Simulation summary

crystal  symmetry  functional  remark  mixing enthalpy with respect to F-43m ZnS and F-43m ZnSe [meV per atom]
ordered ZnSe0.5S0.5  P-4m2, No. 115  rSCAN  doubtful: it includes the strain energy of another functional's geometry  10.33
ordered ZnSe0.75S0.25  P-43m, No. 215  HSE06  doubtful: it includes the strain energy of another functional's geometry  7.375